Within r²SCAN, Li2MgSiSe4 in Pmn2_1, #31 is found to have an energy of formation of -1.14 eV per atom.

Li6CoV(CO3)2(PO4)2 in Pm, #6 was studied in r2SCAN+U, where its energy of formation equals -2.24 eV per atom.

Pd2PtGa in Fmmm, #69 was studied in r²SCAN, where its energy of formation equals -0.49 eV per atom.

PbCuO2Cl in Cmcm, #63 was studied in r2SCAN+U, where its energy of formation equals -1.01 eV per atom.